{"compound": "α-quartz SiO2", "space_group": "P3221", "system": "complex of substitutional boron on the silicon site and an interstitial hydrogen atom, charge +1, spin 1/2, about C1 symmetry, nucleus: O with 2 Si at 1.60 to 1.64 Å, 2.63 Å from the atom with the most spin", "method": "r²SCAN on HSE06 geometries", "remark": "HSE06, which gave the structure, may spread the hole too far; in a test radical the isotropic part was over 25% off the all-electron value", "a_iso(¹⁷O) [MHz]": -11.6, "b(¹⁷O) in A∥ = a + 2b [MHz]": -9.48}
{"compound": "ferroelectric orthorhombic HfO2", "system": "substitutional aluminum on the hafnium site, charge 0, spin 1/2, about C1 symmetry, nucleus: O with 3 Hf at 2.01 to 2.22 Å, 2.67 Å from the atom with the most spin", "method": "r²SCAN on HSE06 geometries", "remark": "a lower, rearranged state exists; the electron may be partly the host's own; in a test radical the isotropic part was over 25% off the all-electron value", "a_iso(¹⁷O) [MHz]": -13.7, "b(¹⁷O) in A∥ = a + 2b [MHz]": -11.7}